Compound  Symmetry  Case  Functional  Result
Cd₃Zn₃S₂Te₄  P3m1  -  SCAN+rVV10  computed smallest valence-to-conduction band gap at the same k-point 0.308 eV
AlGaNb₂O₈  Cm  -  PBE0  computed smallest valence-to-conduction band gap at the same k-point 6.123 eV
beta-Y2Si2O7  C2/m  at 3 GPa  PBEsol  computed smallest valence-to-conduction band gap at the same k-point 4.897 eV
Ba₂MgS₂Br₂  I4/mmm  -  r2SCAN  computed smallest valence-to-conduction band gap at the same k-point 3.334 eV
ordered Cd₀.₁₂₅Zn₀.₈₇₅O  P3m1  (112̄0)-plane biaxial strain: -2%  HSE06  computed smallest valence-to-conduction band gap at the same k-point 1.711 eV; energy difference ΔE with respect to the unstrained lattice 5.921 meV per atom; mean in-plane stress σ∥ (positive = tensile) -3.551 GPa
Tl₂RbAsF₆  Fm3̄m  -  HSE06  computed smallest valence-to-conduction band gap at the same k-point 3.952 eV; median energy of optical excitations 9.019 eV
C2H4N2Se2  P21/c  on the lattice of C2H4N2S2  HSE06+D3  computed smallest valence-to-conduction band gap at the same k-point 2.741 eV
Mg₂SiS₄  P3̄m1  -  HSE06  computed smallest valence-to-conduction band gap at the same k-point 3.364 eV; mh* (harmonic average over directions) 3.208 mₑ